{"compound": "bare Ir(111)", "system": "surface Ir atom (bonded to 9 Ir, and to Cl of the adsorbate; 0.1 Å above the adsorbate-free surface's top heavy atom) beside intact adsorbed MoO2Cl2, coverage 0.98 per nm²", "method": "r2SCAN+rVV10", "remark": "partly dissociated, with a bond stretched by over 18%; at best metastable, as a reacted form is lower", "length of the shortest iridium–iridium bond [angstrom]": 2.69, "largest bond length d(Ir–Ir) [angstrom]": 2.77, "interatomic distance of the Ir-Cl bond (substrate to adsorbate) [angstrom]": 2.38}